Calculated properties

At the r²SCAN+rVV10 level, the (210) surface of the antipolar Pbca polymorph of Hf0.5Zr0.5O2 (long axis a, with water at a chemical potential of -1.5 eV from a free molecule's energy at 0 K, lowest termination found) (remark: not checked against measurements) shows a water areal density of 4.1 H2O per nm².